First-principles data

formula  space group  case  theory  result  experiment
H₂Nb  P6₃mc, #186  -  PBEsol, quasi-harmonic to first order  mean linear thermal expansivity at 300 K calculated with the PBEsol functional 5.3 10⁻⁶/K; PBEsol mean coefficient of linear thermal expansion (CLTE) between 300 and 1000 K 8.3 10⁻⁶/K; average Grüneisen parameter at 300 K (PBEsol) 1.16  -
LiInI  Cmcm  wavelength: 610, thickness: 10  r2SCAN+rVV10  lowest of the three principal plasma energies 0.06 eV; transparency bandwidth above the lowest plasmon energy 1.05 eV; optical reflectivity at a wavelength of 610 nm 46 %; localised surface plasmon Q factor (−ε1/ε2) for 610 nm light 0.09; CIELAB lightness 78; colour coordinate a* -7  -
IrLu₂Pd  Fm3̄m, #225  -  r2SCAN  heat of formation -1.03 eV atom⁻¹  -
AgAs₂NaS₄  P1, #1  -  r2SCAN  signed distance to the hull of all other phases (positive above) 33 meV per atom  -
Au₂CdTi  Fm3̄m, #225  -  PBE  magnetization M 0.00 Bohr magnetons per atom  -
NiAs-type RhTe  -  -  r2SCAN  magnetization M 0.00 Bohr magnetons per atom  -
As₂Na₂Pt  P4/mbm, #127  -  r2SCAN  volume per atom 19.8 Å³ per atom  -
SbF3  C2/c  -  HSE06+D3  calculated minimum vertical gap between the valence and conduction bands 5.72 eV; ρ_calc 4.05 g/cc; signed distance to the hull of all other phases (positive above) 34 meV per atom  SbF3 (Ama2): density = 4.385 g/cm³ (single crystal, directly measured density)
Ca₂LiNpO₆  P2₁/c, #14  element: Np  harmonic phonons in HSE06 (as a correction to r2SCAN's)  lowest zone-center optical phonon frequency (HSE06, imaginary shown as negative) -33 cm^-1; highest Γ-point phonon frequency without LO-TO splitting (HSE06) 762 cm^-1; wavenumber of the softest cell-doubling phonon with the HSE06 hybrid functional (negative when imaginary) -77 cm^-1; minimum phonon frequency ω_min from the HSE06 hybrid functional (negative if imaginary, otherwise 0) -77 cm^-1; upper limit of the phonon spectrum calculated with HSE06 765 cm^-1  -
Cl₃Cs₂I₂Sb  Cm, #8  -  r2SCAN  ρ_calc 3.54 g/cc; signed distance to the hull of all other phases (positive above) 40 meV per atom; cohesive energy per atom 2.74 eV atom⁻¹  -
BaAg2Sb2  C2/m  -  r2SCAN+rVV10  ρ_calc 7.36 g/cc; cohesive energy per atom 3.41 eV atom⁻¹; DOS at EF 0.169 per eV per atom  -
YGa  Cmcm  -  r2SCAN+rVV10, from the optical spectrum  intraband plasma frequency 3.26 eV  -
PtBe  Pm-3m  -  r2SCAN+rVV10  highest Drude plasma frequency along any direction 6.87 eV; largest minus smallest principal plasma frequency 0.00 eV  -
BrLuSe  Pmmn, #59  -  r2SCAN+D4  electron effective mass 0.72 mₑ  -
Sr2Y5As5  R-3m  -  r2SCAN+rVV10  heat of formation -1.28 eV atom⁻¹  -
Bi₂O₇Si₂  C2/m, #12  -  HSE06  heat of formation -2.10 eV atom⁻¹  -
Li2CdTiO4  I-42m  -  r2SCAN  ρ_calc 4.16 g/cc; signed distance to the hull of all other phases (positive above) 54 meV per atom  -
CeGe₂Li₄  R3̄m, #166  -  r2SCAN+rVV10  ρ_calc 4.06 g/cc; signed distance to the hull of all other phases (positive above) 13 meV per atom; cohesive energy per atom 3.22 eV atom⁻¹  -
BaO₃Po  R3c, #161  -  HSE06  heat of formation -1.79 eV atom⁻¹  -
RuScSi  P6̄2m, #189  -  r2SCAN  electrical resistivity at 300 K 89.2 μΩ cm  -
O₃Rb₂Te  P2₁/c, #14  -  r2SCAN  magnetization M 0.00 Bohr magnetons per atom  -
TaWB3  Cmcm  wavelength: 450, thickness: 10  PBEsol  solar absorptance of a flat surface 31 %; T_vis (daylight, 10 nm thick film) 18 %; hyperbolic bandwidth 0.00 eV; reflectance difference between polarizations at 450 nm 5 points  -
YbNiAl4  Cmcm  -  PBEsol  electrical resistivity at 300 K 10.9 μΩ cm  -
La₂LiO₆Sb  R3̄, #148  -  r2SCAN  ρ_calc 6.60 g/cc; signed distance to the hull of all other phases (positive above) 12 meV per atom; cohesive energy per atom 5.76 eV atom⁻¹  -
NbOF3  Imm2  -  r2SCAN+rVV10  volume per atom 12.8 Å³ per atom  -
HoPS4  I41/acd  temperature: 300  r2SCAN+rVV10  largest eigenvalue of κ_lat (r2SCAN, phonon BTE, T = 300 K) 1.76 W m-1 K-1; κL (avg., isotopically pure, 300 K, r2SCAN-BTE) 1.61 W m-1 K-1; four-phonon (4ph) share of scattering among the phonons responsible for heat transport at 300 K from the Peierls–Boltzmann equation in r2SCAN 7 %; phonon mean free path at 50% cumulative lattice thermal conductivity at 300 K (BTE, r2SCAN) 59.2 nm  -
Al₂As₂Ca  R3̄m, #166  -  r2SCAN+rVV10  electron effective mass 0.35 mₑ  -
Li₄O₅U  I4/m, #87  -  HSE06  calculated minimum vertical gap between the valence and conduction bands 4.20 eV; ρ_calc 5.80 g/cc  -
BiBr₆CuNa₂  R3, #146  -  HSE06  calculated minimum vertical gap between the valence and conduction bands 3.51 eV  -
H₂LaRh₆Y  Fm3̄m, #225  -  r2SCAN  magnetization M 0.00 Bohr magnetons per atom  -
ordered TeI₀.₅Cl₀.₅  C2/m, #12  -  r2SCAN  electron effective mass 0.32 mₑ  -
Ti2TaMo4  R-3m  -  r2SCAN  magnetization M 0.00 Bohr magnetons per atom  -